OH,H-co-terminated Si(100)-(2×1), one OH and one H per dimer, with same-side placement of every OH in the row, etch step (*Si)2(*SiH)Si(OH) + HCl(g) → (*Si)2SiCl(OH) + *SiH2 (HCl breaking the Si-Si dimer bond), 1.18 nm² cell by RPBE//r²SCAN+rVV10 (remark: r2SCAN+rVV10 missed its lab check on barriers) -> activation energy from the adsorbed state 1.18 eV, transition-state energy vs. reactants at infinite separation 1.03 eV, activation energy of the reverse reaction 1.24 eV
amorphous SiO₂ with 4.1 OH groups per square nanometer, reaction O-H* + O-Si(OEt)3* → (O)2Si(OEt)2* + EtOH (later ligand exchange; following O-H* + Si(OEt)4 → O-Si(OEt)3* + EtOH; the grafted Si is bonded to one O of the surface), 1.45 nm² cell by r²SCAN+rVV10 (remark: this method missed its lab check on barriers; one patch of a glass that a learned potential made) -> reaction barrier 1.20 eV, reverse activation barrier measured from the adsorbed final state 0.64 eV